Computed values

Mo2PdTe3Se3 (R3) was studied in MS-PBEl, where its magnetization M equals 0.00 μ_B/atom.
Within LDA, Sr2SnI6 (C2/m) (-1.5% biaxial strain in the (001) plane) is found to have an average volume per atom of 39.7 A^3/atom.
Cs2CaMgAs2 (No. 115) was studied in PBEsol, where its lowest zone-centre optic mode frequency (negative when imaginary) equals 51.73 cm^-1, its average ε_∞ equals 6.876 and its isotropically averaged refractive index n(λ → ∞) equals 2.622.
Rh2CuSn (No. 123) was studied in HISS+SOC, where its DOS near E_F (about ±0.2 eV) equals 0.291 states/eV per atom and its mean magnitude of the group velocity on the Fermi surface equals 5.351 10⁵ m/s.
Within revTPSS, RuRh3Ga4 (No. 123) is found to have an average volume per atom of 13.4 A^3/atom.
Within MACE-MPA-0 (machine-learned potential), TiVGe (No. 139) (+1% [100] uniaxial strain) (remark: without LO-TO splitting) is found to have a highest-frequency Γ mode without LO–TO splitting of 272 cm^-1.
Al6P3As2Sb (P3m1) was studied in PBEsol, where its Debye temperature from elastic constants equals 405.3 K.
Within r2SCAN+D3(BJ), In4Al2AsSb5 (P3m1) is found to have a formation energy of -0.22 eV atom⁻¹.
VW2CN2 (No. 38) was studied in LAK (remark: doubtful: it includes the strain energy of another functional's geometry), where its formation energy equals -0.37 eV atom⁻¹.
Within PET-OMAD-S (machine-learned potential), ZrSi2Ge3 (No. 156) (remark: without LO-TO splitting) is found to have a highest-frequency Γ mode without LO–TO splitting of 384 cm^-1.
Within PET-OMat-S (machine-learned potential), Sr4Sn2Si3Ge (No. 8) is found to have an average volume per atom of 27.7 A^3/atom.
Within LDA, SnZnS2 (No. 160) is found to have a hole effective mass (harmonic mean over directions) of 0.530 m0.